Crystal  Symmetry  Case  Functional  Remark  Result  measured
PbAgOF  P4/nmm  -  SevenNet-0 (machine-learned potential)  -  formation energy -0.95 eV/atom  -
InAl3O6  Cm  -1.6% biaxial strain in the (001) plane  SevenNet-l3i5 (machine-learned potential)  -  volume 10.2 Å³/atom  -
AlGaAs2  P-4m2  using the AlGaP2 cell parameters  PBEsol+D3  -  lowest optical phonon at the zone centre (negative if imaginary) 46.52 cm⁻¹  -
Re2AgGa  P4/mmm  pressurized to 8 GPa  BLYP  -  density of states within about 0.2 eV of the Fermi level 0.842 states/eV per atom; mean Fermi velocity 4.495 10⁵ m/s  -
Ga2PSb  P-4m2  using the In2PSb cell parameters  DFT-PBE  -  lowest optical phonon at the zone centre (negative if imaginary) 72.86 cm⁻¹  -
Ti2VS4Se2  P3m1  -3% (0001) biaxial strain  DFT (r2SCAN)  -  density of states within about 0.2 eV of the Fermi level 0.296 states/eV per atom; spin polarisation near the Fermi level 25.61 %; largest spin moment on one atom 1.147 μB  -
RbYCdN2  Ima2  -  DFT (LDA)  doubtful: it includes the strain energy of another functional's geometry  energy relative to the P-4m2 order 115.4 meV/atom  -
In6Al2N7As  Cm  -  PET-OMAD-S (machine-learned potential)  -  lowest optical phonon at the zone centre (negative if imaginary) 38.03 cm⁻¹  -
TiTa2Nb2Ru5  P4/mmm  -  DFT (LDA)  doubtful: it includes the strain energy of another functional's geometry  formation energy -0.34 eV/atom  -
LaScO3  R-3c  pressurized to 2 GPa  DFT (LDA)  -  hole mass (harmonic mean over directions) 0.806 m_e  -
CaTiO2Te  P3m1  sheared by +6.75% between the [0001] and [1-100] axes  DFT-PBE  -  lowest optical phonon at the zone centre (negative if imaginary) 89.98 cm⁻¹  -
TiAgAl2  P3m1  using the TiNiAl2 cell parameters  DFT-PBE  doubtful  Drude plasma energy (along c) 3.810 eV  -
Co2Rh  P-3m1  -  DFT-PBE  -  density of states within about 0.2 eV of the Fermi level 1.253 states/eV per atom; mean Fermi velocity 3.154 10⁵ m/s; spin polarisation near the Fermi level -45.85 %; largest spin moment on one atom 1.810 μB  -
Li2NiMn3O8  R3m  -  DFT-PBEsol  -  volume 9.5 Å³/atom  -
ScGe2SbTe5  P3m1  -  GLLB-SC  -  computed smallest direct gap 0.714 eV  -
Ti3CuAl2  P2/m  -1% (001) biaxial strain  DFT-PBE  -  computed band gap 0.00 eV  -
3R-MoS2  -  -0.75% (0001) biaxial strain  SevenNet-l3i5+D3(BJ) (machine-learned potential)  -  energy relative to the unstrained cell 1.700 meV/atom; mean in-plane stress, positive in tension -2.132 GPa  -
antifluorite Mg2Sn  Fm-3m  -  DFT-PBEsol  -  lowest optical phonon at the zone centre (negative if imaginary) 197.7 cm⁻¹  -
SnC  Fm-3m  -  DFT-PBEsol  -  volume 13.3 Å³/atom  -
cubic Si3N4  -  pressurized to 4.5 GPa  DFT-PBEsol  -  static dielectric constant 12.2  Si3N4 (phase not stated) at ambient pressure: static permittivity 7.6 (commercial sintered ceramic (IRBAS))
Mg2CdZnS4  Pm  +1.5% (010) biaxial strain  HSE06@PBE  -  computed band gap 3.01 eV  -
AlP  R-3m  -  DFT-PBE  without LO-TO splitting  highest zone-center phonon frequency 452 cm-1  -
YZn3C2  P6/mmm  -  PET-OMat-S (machine-learned potential)  -  formation energy 0.63 eV/atom  -
Bi2SeTe2  -  sheet, -1% uniaxial strain in its plane, at right angles to a shortest lattice vector  DFT-PBE  -  energy relative to the unstrained cell 0.547 meV/atom; uniaxial stress, positive in tension -0.513 N/m  -